DFT results

Compound, Symmetry, Case, Method, Remark, Result
Hf3Ti5N4, Amm2, -, DFT (PBEsol), -, density of states within about 0.4 eV of the Fermi energy 0.484 states/eV per atom
NbW3Se8, Pmm2, "neutral Se vacancy (site 1 of 4), 24-atom cell", rev-vdW-DF2, -, density of states within about 0.4 eV of the Fermi energy 0.397 states/eV per atom
Pt3Rh, Pm-3m, -, DFT (r2SCAN), "doubtful: the average over energy may be far from the value at the Fermi level itself, and can even change the other way", density of states within about 0.4 eV of the Fermi energy 1.544 states/eV per atom
ZrCuSi2, P4/nmm, "Hf_Zr defect, 25% Hf", DFT (PBEsol), -, density of states within about 0.4 eV of the Fermi energy 0.374 states/eV per atom
HfTaC2, R-3m, "neutral Hf-on-Ta antisite, 28-atom cell", DFT (PBE), -, density of states within about 0.4 eV of the Fermi energy 0.248 states/eV per atom
GaAlNAs, P3m1, "Sb substituting for As, 1 in 9", DFT (PBE), -, density of states within about 0.4 eV of the Fermi energy 0.169 states/eV per atom
Zr3Ta3Mo2Si4, Amm2, -, SCAN, -, density of states within about 0.4 eV of the Fermi energy 0.604 states/eV per atom
Ti2GeSi3, C2, "neutral Si-on-Ti antisite (next to 3 Ge and 7 Si), 36-atom cell", DFT (r2SCAN), -, density of states within about 0.4 eV of the Fermi energy 0.378 states/eV per atom
Pt2SSe2Te, Cm, "Cl_S defect, 1 in 6", DFT (r2SCAN), -, density of states within about 0.4 eV of the Fermi energy 0.271 states/eV per atom
AlB2-type manganese diboride, -, "neutral V_Mn defect, 24-atom cell", DFT (PBEsol), -, density of states within about 0.4 eV of the Fermi energy 0.314 states/eV per atom; spin polarization around the Fermi energy 18.51 %; total magnetic moment per cell 3.725 μ_B; maximum local spin moment 2.402 μ_B
NbWMoReS8, Pmm2, -, DFT-LDA, -, density of states within about 0.4 eV of the Fermi energy 0.399 states/eV per atom
NbCrN, P4/nmm, "Bi substituting for Nb, 12.5% Bi", rSCAN, -, density of states within about 0.4 eV of the Fermi energy 0.412 states/eV per atom
In2NSb, P-4m2, "S_N defect, 1 in 8", DFT (PBEsol), -, density of states within about 0.4 eV of the Fermi energy 0.371 states/eV per atom
In4AsSb3, R3m, "neutral V_Sb defect (site 3 of 3), 32-atom cell", DFT (PBE), doubtful, density of states within about 0.4 eV of the Fermi energy 0.156 states/eV per atom
Cu2TlTe2, I4/mmm, "Ni substituting for Cu, 25% Ni", DFT (PBEsol), -, density of states within about 0.4 eV of the Fermi energy 0.444 states/eV per atom
Si4C3Ge, Amm2, -, DFT (PBEsol), -, density of states within about 0.4 eV of the Fermi energy 0.104 states/eV per atom
MoW3Te8, Pm, "neutral V_Te defect (site 3 of 8), 24-atom cell", PBE+D3(BJ), -, density of states within about 0.4 eV of the Fermi energy 0.398 states/eV per atom
VTaGeSi3, P4mm, -, DFT-LDA, -, density of states within about 0.4 eV of the Fermi energy 0.362 states/eV per atom
VZn3, Pm-3m, "In_Zn defect, 1 in 24", DFT (r2SCAN), -, density of states within about 0.4 eV of the Fermi energy 0.461 states/eV per atom
Li2AgSn, F-43m, -, DFT (PBE), -, density of states within about 0.4 eV of the Fermi energy 0.264 states/eV per atom
TiMoS4, P-6m2, -, DFT-LDA, doubtful, density of states within about 0.4 eV of the Fermi energy 0.226 states/eV per atom
Ti2AlN MAX phase, -, -, DFT-LDA, -, density of states within about 0.4 eV of the Fermi energy 0.453 states/eV per atom
Hf4Ni7Ge6, Im-3m, "Pd_Ni defect (6-fold site), 14.3% Pd", DFT (r2SCAN), -, density of states within about 0.4 eV of the Fermi energy 0.703 states/eV per atom
Ti2AlGaO6, R3, -, DFT (PBE), -, density of states within about 0.4 eV of the Fermi energy 0.504 states/eV per atom; spin polarization around the Fermi energy 95.71 %; maximum local spin moment 0.788 μ_B